DFT results

We ran LAK on r2SCAN geometries on a Ga atom (bonded to 4 O; 3.45 Å from the defect) at interstitial H (charge -1; as a hydroxyl; nearest metals Ga at 2.5 Å, In at 2.5 Å, Ga at 2.5 Å, Ga at 2.8 Å and In at 2.9 Å) in amorphous In-Ga oxide (In:Ga = 1:5) (remark: such values missed their lab check; a learned potential made the glass; metals trap two of the electrons, and in HSE06 such forms are almost never as stable as charge +1) and found that its nuclear quadrupole coupling constant C_Q of ⁷¹Ga is 15.5 MHz.